Calculations on the reaction O-H* + Ru(acac)3 → O-Ru(acac)2* + Hacac (Ru(acac)3 = tris(acetylacetonato)ruthenium) at a full inhibitor layer of bis(dimethylamino)dimethylsilane (bound by SiMe2(NMe2)2 + H* → SiC4H12N* + C2H7N; 0.7 per nm²) on methylated a-SiO₂ representing SiOCH, with surface densities of 2.8 nm⁻² for Si-CH₃ and 1.4 nm⁻² for OH (1.45 nm² supercell) with optB88-vdW//r2SCAN+rVV10 (remark: not checked against measurements; one patch of a glass that a learned potential made; the slab may have a lower form) yield an E_TS − E(separated reactants) of 1.06 eV, an adsorbed-product state energy with respect to the isolated reactants of 0.60 eV and an overall reaction energy, separated reactants to separated products of 1.27 eV.

Calculations on oxygen vacancy (V_O) close to the interface between amorphous HfO₂ and amorphous Al₂O₃ (at a depth of 0.3 Å in amorphous Al₂O₃ from interface 2, with 1 Al and 2 Hf nearest neighbors) with HSE06 (remark: one site in one model; a metastable level; this method missed its lab check) yield a defect level (+1/0) above E_V of a-HfO₂ of 3.32 eV, an energy from the +1/0 transition level up to the amorphous HfO₂ CBM of 2.23 eV, a defect level (+1/0) above E_V of a-Al₂O₃ of 3.09 eV and an energy from the +1/0 transition level up to the amorphous Al₂O₃ CBM of 2.35 eV.

Calculations on the Al_Zn–V_O pair in indium gallium zinc oxide [P2/m] (cation-ordered structure, O site coordinated by 3 In + 1 Zn (mean distance 2.12 Å), total magnetic moment 0 μB for q = +3 and 1 μB for q = +2) with HISS (remark: one charge is never the lowest (negative U); the pair isn't bound at some charges; such values missed their lab check) yield a vertical electron photoionization energy of the defect in charge state +2 of 1.96 eV and a vertical emission energy for radiative hole capture at charge state +2 of 2.08 eV.

Calculations on RbTe₆ [C2/c] (r2SCAN-relaxed structure, b < a < c) with HSE06 (remark: without dispersion, so weakly bound layers or chains may lie too far apart) yield an average Fermi velocity of 14.9 ×10⁵ m/s.

Calculations on the second transition state in the aqueous cleavage of the Y-O bond of Y(OH)2(H2O)-OSi(OH)3 (a cluster model of a silicate of Y) by H3PO4 (3 further explicit waters, etchant at 1 mol/L, a path on which the metal first binds the new group; at this point: 2 H transfers) with B3LYP-D4/C-PCM yield an Y(central)–O(leaving) bond length of 2.319 Å and a magnitude of the imaginary frequency ν‡ of 1012 cm-1.

With RPBE, we obtain for the Al adatom on Al-terminated fluorite PtAl2(111) (most stable bulk-truncated termination) (remark: the same calculation in r2SCAN missed its lab check on pure metals' adatoms) a hopping barrier of 0.77 eV and an activation energy Q for diffusion, formation plus migration, at exact stoichiometry and 300 °C of 1.14 eV.

Calculations on the reaction MoN* → Mo* + N* on Mo/N-terminated β-Mo2N(001) with RPBE//rev-vdW-DF2 (remark: this method puts whole depositions too far uphill) yield a surface reaction energy ΔE, each adsorbate in its own cell of 0.34 eV.

With r2SCAN+rVV10, we obtain for a free-standing (100) film of 6 cation layers cut from antipolar orthorhombic (Pbca) Hf0.5Zr0.5O2 (indexed on a 10.0 × 5.2 × 5.1 Å cell, Hf and Zr in alternate planes, at -1.5% biaxial strain, bare) (remark: not checked against measurements) an average bond distance in metal layer 1 counting from the face with the higher vacuum energy of 2.066 Å, an average bond distance in metal layer 2 counting from the face with the higher vacuum energy of 2.098 Å, an average bond distance in metal layer 3 counting from the face with the higher vacuum energy of 2.131 Å, an average bond distance in metal layer 4 counting from the face with the higher vacuum energy of 2.133 Å, an average bond distance in metal layer 5 counting from the face with the higher vacuum energy of 2.126 Å and an average bond distance in metal layer 6 counting from the face with the higher vacuum energy of 2.081 Å.

Calculations on SiGe oxide etching by acid hydrolysis with H₃O⁺(aq) (cluster Si(OH)₃-OGe(OH)₃, Si-O bond broken) (3 additional explicit H₂O, etchant at 1 mol L⁻¹, associative reaction path) with r2SCAN-D4/SMD//B3LYP-D4 (remark: this method missed its lab check; probably too high, as the hydronium must stay beside the bond) yield a ΔG‡(25 °C, largest rise from reactants or any earlier minimum) of 79.5 kJ mol⁻¹ and a log10(k_Eyring/s⁻¹) per bond at 25 °C with 1 mol/L etchant of -1.1.

With RPBE//rev-vdW-DF2, we obtain for the reaction Ni(tmeda)* → Ni(CH3N(CH3)CH2CHN(CH3)CH3)* + H* on Ni(111) (tmeda: tetramethylethylenediamine) (remark: this method puts whole depositions too far uphill) a surface reaction energy ΔE, each adsorbate in its own cell of 0.51 eV.

With r2SCAN-D4//ωB97X-D3(BJ), we obtain for the gas-phase dissociative electron attachment e⁻ + HfCp2(OMe) → HfCp2⁻ + OCH3 (remark: not checked against measurements) an E_th (thermochemical, 0 K) of 4.50 eV.

Calculations on the reaction (CH3)3CNH2* → (CH3)3CNH* + H* on Al-terminated Al3Ta(110) with rev-vdW-DF2 yield a transition-state N–H bond length for the bond being broken of 1.53 Å, an abs(ν_imag) at the TS, rigid slab of 1295 cm-1, a net Bader charge of the adsorbate at the transition state of -0.91 e and a zero-point energy correction to the forward activation energy of -0.24 eV.

With r²SCAN, we obtain for an O atom (neighbours Zn at 1.87 Å (which has 4 O), In at 2.12 Å (5 O), In at 2.15 Å (6 O), Zn at 2.23 Å (5 O); 2.39 Å from the defect) at interstitial H (charge 0; as H on metal; nearest metals Zn at 1.8 Å, Ga at 2.7 Å, Zn at 2.9 Å, In at 2.9 Å and In at 3.2 Å) in In-Ga-Zn oxide (amorphous, 1:1:2 metal atomic ratio) (remark: a learned potential made the glass; the structure isn't a minimum in HSE06; this form is never the stable one in HSE06) a site-projected s spin magnetisation (PAW sphere) of 0.006 electrons and a p spin population ρ_p inside the atom's PAW sphere of 0.068 electrons.

With PBE0-D3(BJ)//ωB97X-D3(BJ), we obtain for the reactant complex of the gas-phase abstraction Ta((CH3)3CN)(N(CH3)2)3 + H → Ta((CH3)3CN)(CH3NCH2)(N(CH3)2)2 + H2 (doublet) (remark: not checked against measurements) a H − H(separated reactants) at 298 K of -39.0 kJ mol⁻¹.

Calculations on a CHC adlayer on the Si-terminated IrSi(011) surface (axes b < a < c) (surface cell area 1.57 nm²) with rev-vdW-DF2 (remark: the surface itself rearranges; lies above a mixture of thinner and denser layers in rev-vdW-DF2) yield a work function Φ at 6.4 nm⁻² of 3.96 eV, an average Bader charge per adsorbate at a coverage of 6.4 nm⁻² of -0.84 e, a work function Φ at 11.4 nm⁻² of 3.57 eV and an average Bader charge per adsorbate at a coverage of 11.4 nm⁻² of -0.85 e.

With r²SCAN, we obtain for interstitial W in Ta3N5 [Cmcm] (remark: this charge state isn't settled) a Q_Bader(W), q = +4 of 2.10 e.

Calculations on the gas-phase reaction Y(tBu)3 → YH(tBu)2 + Me2C=CH2 with ωB97M-V//PBE0-D3(BJ) (remark: not checked against measurements; the saddle lies below the separated products) yield a ΔH^‡(298 K), single step of 55.1 kJ mol⁻¹, a ΔG^‡ for one step at 298 K, 1 bar of 57 kJ mol⁻¹, a ΔG^‡ for one step at 500 K, 1 bar of 58 kJ mol⁻¹ and a ΔG^‡ for one step at 700 K, 1 bar of 59 kJ mol⁻¹.

Calculations on Mn_Hf in monoclinic hafnium(IV) oxide [P2₁/c] (charge -2, spin 5/2, about C1 symmetry, nucleus: Mn with 7 O at 2.09 to 2.44 Å, part of the defect and with the most spin) with DD-PBE0 on HSE06 geometries (remark: transition-metal guests' couplings missed their lab check; the orbital term is left out, and may be large) yield an isotropic hyperfine constant a of ⁵⁵Mn of -165 MHz and an A_aniso(⁵⁵Mn) (A∥ = A_iso + 2A_aniso) of -0.77 MHz.

Calculations on a surface Al atom (bonded to 5 O, and to F of the adsorbate; 2.0 Å below the adsorbate-free surface's top heavy atom) beside intact adsorbed TaF5 on a-Al₂O₃ (7.2 OH/nm²) (adsorbate coverage of 0.90 per nm²) with r2SCAN ΔSCF on r2SCAN+rVV10 geometries (remark: its lab check passed, but had no case like this; one small patch, and a learned potential made the glass; the surface is metastable, as it has a lower form; a bond of the surface opens) yield an E_B(Al 2p3/2) − E_B(substrate Al 2p3/2) of 0.50 eV, an Al 2p3/2 core-level shift excluding final-state screening, relative to the same line of the substrate of 0.33 eV and a ΔBE_final(Al 2p3/2) vs. substrate peak of 0.17 eV.

With a collision-limit estimate on CCSD(T)//PBE0-D3(BJ) with Lindemann falloff, we obtain for the gas-phase reaction CH3C(CH3)O → CH3C(CH2)O + H (remark: not checked against measurements) an upper-limit log10 k (k in s⁻¹) at 300 °C with 100 Pa of N₂ as bath gas of -19.8.

Calculations on vacancy-compensated Zn-doped Hf₀.₅Zr₀.₅O₂ (monoclinic, P21/c) with 3.12% Zn on cation sites and 1.56% vacancies on O sites (in-plane lattice fixed to the polar phase's (111) plane at 0% biaxial strain, most stable orientation of this phase, one Zr₁₆Hf₁₅ZnO₆₃ special quasirandom structure) with r2SCAN+rVV10 (remark: the monoclinic phase is strongly distorted) yield an effective coordination number (ECN) of O of 3.2 and a d_mean(O), bond length of 2.123 Å.

With PBEsol on HSE06 geometries, we obtain for interstitial H (charge +1; 2.2 Å into the orthorhombic Hf0.5Zr0.5O2 from the interface; nearest its centre are H at 0.0 Å, O at 1.0 Å and O at 1.8 Å) in a stack of Hf₀.₅Zr₀.₅O₂ (orthorhombic, (100) orientation) on SiO₂ (amorphous) (remark: atoms' shifts narrowly missed their lab check; one small model of the interface; the alloy is an ordered stand-in) a defect-induced O 1s XPS binding energy shift in the initial-state approximation for an atom located 2.6 Å from the center of the defect, ranked 2nd of the 3 types there in descending order of value of 0.18 eV, a change in O 1s binding energy on introducing the defect (initial-state model, single-atom value, highest among 3 kinds of site 2.6 Å from the defect centre) of 0.24 eV, a defect-induced Zr 3d core-level binding energy shift (initial-state approximation, mean of 2 atoms at 2.7 Å from the defect centre) of 0.20 eV, a defect-induced initial-state Si 2p core-level shift for one atom 3.1 Å from the defect center of 0.33 eV, a defect-induced initial-state O 1s core-level shift for one atom 3.2 Å from the defect center of 0.17 eV and a defect-induced O 1s XPS binding energy shift in the initial-state approximation for an atom located 3.4 Å from the center of the defect, ranked 3rd of the 3 types there in descending order of value of 0.11 eV.

With HSE06-D3(BJ)//r2SCAN+rVV10, we obtain for the reaction [C6H6N]* + Ru(EtCp)2 → EtCp* + [C6H6N]Ru(EtCp) (Ru(EtCp)2 = bis(ethylcyclopentadienyl)ruthenium) at a full inhibitor layer of aniline (bound by aniline + OH* → C6H6N* + H2O; 4.2 per nm²) on Cu₂O(100) slab with 5.6 bridge-bonded OH per nm² (native Cu oxide model) (1.43 nm² supercell) (remark: not checked against measurements; a surface atom is drawn up, over an unknown barrier; from a constrained structure, not a true saddle) an E_TS − E(separated reactants) of 5.42 eV and an E_TS − E_IS, with the adsorbed state as initial state (IS) of 6.16 eV.

With ωB97M-V/C-PCM//B3LYP-D4, we obtain for the reaction of H₃PO₄ with Si(OSiH₃)₂F–OSiH₃ (model compound for SiO₂) that cleaves the Si–O linkage in aqueous solution (3 additional explicit H₂O, etchant at 1 mol L⁻¹, associative reaction path) (remark: this method missed its lab check) a ΔG‡(25 °C, largest rise from reactants or any earlier minimum) of 62.7 kJ mol⁻¹ and a log10(k_Eyring/s⁻¹) per bond at 25 °C with 1 mol/L etchant of 1.8.